With DFT-LDA, we obtain for the (221) surface of Y8C3O2 in C2/m a surface energy σ of 1.10 J/m^2.
With DFT (r2SCAN), we obtain for the Ag2S3Si (10-1) surface in P2_1/c (remark: perhaps lowered by a distortion) a surface energy σ of 0.30 J/m^2.
With DFT (r2SCAN), we obtain for the Hf4N2Ni (130) surface in Cmcm (without spin polarization) a surface energy σ of 1.93 J/m^2.
Calculations on the GeNiZr (210) surface in Pnma (without spin polarization) with DFT (r2SCAN) yield a surface energy σ of 1.83 J/m^2.
Calculations on the (30-1) surface of RhAl31Bi16Sb16 in C2 with r²SCAN+rVV10 yield a surface energy σ of 0.66 J/m^2.
With r²SCAN+rVV10, we obtain for the (111) surface of Ca2Sn2As3P in C2 (remark: may be polar) a surface energy σ of 0.75 J/m^2.
With DFT (r2SCAN), we obtain for the (101) surface of CoSi4 in I4/mmm (no spin) a surface energy σ of 1.22 J/m^2.
Calculations on the (111) surface of Ta4NiAl in P4/mcc (no spin) with DFT (r2SCAN) yield a surface energy σ of 2.79 J/m^2.
With r²SCAN+rVV10, we obtain for the Se3ThTl2 (10-1) surface in P2_1/m a surface energy σ of 0.25 J/m^2.
With r²SCAN+rVV10, we obtain for the (110) surface of Hf4Zn2N in Fd-3m a surface energy σ of 2.35 J/m^2.
Calculations on the InY2 (10-10) surface in P6_3/mmc with DFT (PBEsol) (remark: perhaps lowered by a distortion) yield a surface energy σ of 1.15 J/m^2.
Calculations on the (001) surface of NiPdGe in P4/nmm (no spin) with DFT (r2SCAN) yield a surface energy σ of 1.18 J/m^2.
With r²SCAN+rVV10, we obtain for the double perovskite BiCl6Cs2Cu (211) surface in Fm-3m a surface energy σ of 0.33 J/m^2.
With DFT (r2SCAN), we obtain for the BeP2Si (102) surface in I-42d a surface energy σ of 1.27 J/m^2.
With DFT (r2SCAN), we obtain for the CdMg3S4 (221) surface in P-43m (remark: may be polar) a surface energy σ of 0.87 J/m^2.
Calculations on the Al4Fe8Tb (101) surface in I4/mmm with DFT (r2SCAN) yield a surface energy σ of 1.94 J/m^2.
With DFT (r2SCAN), we obtain for the (111) surface of Lu2CdSe4 in Fd-3m a surface energy σ of 0.69 J/m^2.
With DFT (r2SCAN), we obtain for the AgK2NbS4 (013) surface in Fddd a surface energy σ of 0.20 J/m^2.
Calculations on a (20-21) slab of kotulskite (palladium monotelluride) in P6_3/mmc with DFT (PBEsol) yield a surface energy σ of 0.59 J/m^2.
Calculations on the cubic mercuric telluride (100) surface in F-43m with r²SCAN+rVV10 yield a surface energy σ of 0.24 J/m^2.
With r²SCAN+rVV10, we obtain for the GeTi2Zr (121) surface in P4_2/n a surface energy σ of 2.11 J/m^2.
With DFT (r2SCAN), we obtain for the calcium metagermanate perovskite (100) surface in Pnma a surface energy σ of 1.33 J/m^2.
Calculations on the (01-1) surface of Lu4Hf3O12 in P-1 with DFT (r2SCAN) yield a surface energy σ of 1.16 J/m^2.
Calculations on the GeSe2Sr (111) surface in Pmc2_1 with r²SCAN+rVV10 yield a surface energy σ of 0.51 J/m^2.